1. an isolated pair of neutral Zr and Os atoms, lowest electronic state found, head-on collision, by centre-of-mass energy: scalar-relativistic MP2 (remark: not checked against measurements; lacks spin-orbit coupling, which matters here) distance of closest approach at 100 eV 1.151 Å
2. single gas-phase pair of neutral P and Pb atoms, head-on approach along the lowest potential curve found, at the stated c.m. energy: scalar-relativistic LDA (remark: not checked against measurements; lacks spin-orbit coupling, which matters here) distance of closest approach at 1 eV 1.784 Å, distance of closest approach at 3 eV 1.715 Å, distance of closest approach at 10 eV 1.566 Å, distance of closest approach at 30 eV 1.355 Å, distance of closest approach at 100 eV 1.081 Å
3. an isolated pair of neutral Ne and Ba atoms, lowest electronic state found, head-on collision, by centre-of-mass energy: scalar-relativistic ωB97M-V (remark: not checked against measurements; the basis may hold a barely bound electron too tightly) distance of closest approach at 3000 eV 0.340 Å
4. single gas-phase pair of neutral Mo and Ir atoms, head-on approach along the lowest potential curve found, at the stated c.m. energy: scalar-relativistic r2SCAN (remark: not checked against measurements) distance of closest approach at 300 eV 0.952 Å, distance of closest approach at 1000 eV 0.723 Å, distance of closest approach at 3000 eV 0.530 Å
5. an isolated pair of neutral Ag and Pt atoms, lowest electronic state found, head-on collision, by centre-of-mass energy: scalar-relativistic PBE0 (remark: not checked against measurements) distance of closest approach at 300 eV 0.984 Å, distance of closest approach at 1000 eV 0.744 Å, distance of closest approach at 3000 eV 0.548 Å
6. an isolated pair of neutral Cu and Ge atoms, lowest electronic state found, head-on collision, by centre-of-mass energy: scalar-relativistic CCSD(T) (remark: not checked against measurements) distance of closest approach at 1000 eV 0.562 Å
7. single gas-phase pair of neutral Sn and Hg atoms, head-on approach along the lowest potential curve found, at the stated c.m. energy: scalar-relativistic CCSD(T) (remark: not checked against measurements) distance of closest approach at 1 eV 2.239 Å, distance of closest approach at 3 eV 2.062 Å, distance of closest approach at 10 eV 1.815 Å, distance of closest approach at 30 eV 1.565 Å, distance of closest approach at 100 eV 1.286 Å, distance of closest approach at 300 eV 1.028 Å
8. single gas-phase pair of neutral Si and Rb atoms, head-on approach along the lowest potential curve found, at the stated c.m. energy: scalar-relativistic CCSD(T) (remark: not checked against measurements) distance of closest approach at 1000 eV 0.512 Å, distance of closest approach at 3000 eV 0.3349 Å
9. an isolated pair of neutral Ni and Rb atoms, lowest electronic state found, head-on collision, by centre-of-mass energy: scalar-relativistic MP2 (remark: not checked against measurements; less sure, as one determinant describes the pair poorly; far from CCSD(T), as second order isn't enough) distance of closest approach at 3 eV 1.683 Å
10. single gas-phase pair of neutral Sc and Xe atoms, head-on approach along the lowest potential curve found, at the stated c.m. energy: scalar-relativistic LDA (remark: not checked against measurements) distance of closest approach at 1 eV 2.371 Å, distance of closest approach at 3 eV 2.118 Å, distance of closest approach at 10 eV 1.810 Å, distance of closest approach at 30 eV 1.505 Å, distance of closest approach at 100 eV 1.164 Å, distance of closest approach at 300 eV 0.876 Å
11. single gas-phase pair of neutral Li and Pd atoms, head-on approach along the lowest potential curve found, at the stated c.m. energy: scalar-relativistic PBE0 (remark: not checked against measurements) distance of closest approach at 1 eV 1.524 Å, distance of closest approach at 3 eV 1.384 Å, distance of closest approach at 10 eV 1.165 Å, distance of closest approach at 30 eV 0.946 Å, distance of closest approach at 100 eV 0.704 Å, distance of closest approach at 300 eV 0.500 Å
12. single gas-phase pair of neutral H and Zr atoms, head-on approach along the lowest potential curve found, at the stated c.m. energy: scalar-relativistic PBE0 (remark: not checked against measurements) distance of closest approach at 1 eV 1.243 Å, distance of closest approach at 3 eV 1.150 Å, distance of closest approach at 10 eV 0.965 Å, distance of closest approach at 30 eV 0.750 Å, distance of closest approach at 100 eV 0.519 Å, distance of closest approach at 300 eV 0.3301 Å
13. single gas-phase pair of neutral Zn and In atoms, head-on approach along the lowest potential curve found, at the stated c.m. energy: scalar-relativistic r2SCAN (remark: not checked against measurements) distance of closest approach at 1000 eV 0.627 Å, distance of closest approach at 3000 eV 0.4535 Å
14. single gas-phase pair of neutral Ge and Rh atoms, head-on approach along the lowest potential curve found, at the stated c.m. energy: scalar-relativistic CCSD(T) (remark: not checked against measurements) distance of closest approach at 1 eV 1.690 Å, distance of closest approach at 3 eV 1.634 Å, distance of closest approach at 10 eV 1.506 Å, distance of closest approach at 30 eV 1.329 Å, distance of closest approach at 100 eV 1.095 Å
15. single gas-phase pair of neutral Ag and Bi atoms, head-on approach along the lowest potential curve found, at the stated c.m. energy: scalar-relativistic MP2 (remark: not checked against measurements) distance of closest approach at 300 eV 1.025 Å, distance of closest approach at 1000 eV 0.768 Å
16. single gas-phase pair of neutral N and Hf atoms, head-on approach along the lowest potential curve found, at the stated c.m. energy: scalar-relativistic MP2 (remark: not checked against measurements; lacks spin-orbit coupling, which matters here) distance of closest approach at 1 eV 1.314 Å, distance of closest approach at 3 eV 1.278 Å, distance of closest approach at 10 eV 1.186 Å, distance of closest approach at 30 eV 1.042 Å